DFT results

crystal	space group	system	method	remark	result	experiment
C15 ZrFe$_2$	-	-	r2SCAN	-	density of electronic states g(E) within roughly 0.2 eV on either side of the Fermi level 0.554 states/eV per atom; spin polarization around the Fermi energy 5.17 %; largest local spin magnetic moment μ$_{spin}$ 2.419 μ_B	ordered moment = 1.56 μB (MgCu2 type, for Fe)
vanadium diselenide (VSe$_2$)	-	2D sheet, under an in-plane biaxial strain of +0.5%	PBE	not the ground state; doubtful	density of electronic states g(E) within roughly 0.2 eV on either side of the Fermi level 0.489 states/eV per atom; spin polarization around the Fermi energy -10.13 %; largest local spin magnetic moment μ$_{spin}$ 0.718 μ_B	-
GePb$_4$C	P3m1	-	optB88-vdW	-	density of electronic states g(E) within roughly 0.2 eV on either side of the Fermi level 0.436 states/eV per atom	-
SbB$_3$N$_4$	Pm	same cell size and shape as AlB$_3$N$_4$	vdW-DF-cx	-	density of electronic states g(E) within roughly 0.2 eV on either side of the Fermi level 0.093 states/eV per atom	-
PbSi$_3$C$_2$Ge$_2$	P3m1	under 2 GPa pressure	GFN1-xTB (tight binding)	doubtful: the k-mesh, or the interpolation on it, may be too coarse	density of electronic states g(E) within roughly 0.2 eV on either side of the Fermi level 0.205 states/eV per atom	-
HfZr$_2$TiSi$_4$ (hafnium zirconium titanium silicide)	Pm	ε$_{biax}$ = +1.6% in the (100) plane	PBEsol	-	density of electronic states g(E) within roughly 0.2 eV on either side of the Fermi level 0.267 states/eV per atom; E$_{strain}$ 7.772 meV per atom; mean in-plane stress σ$_∥$ (positive = tensile) 4.888 GPa	-
intermetallic Al$_3$Cu	I4/mmm	-	PBEsol	-	density of electronic states g(E) within roughly 0.2 eV on either side of the Fermi level 0.345 states/eV per atom; mean Fermi velocity ⟨v$_F$⟩ 12.73 10⁵ m/s	-
HfTi3Si4	Pm	-1.2% uniaxial strain along [001]	r2SCAN	-	density of electronic states g(E) within roughly 0.2 eV on either side of the Fermi level 0.252 states/eV per atom	-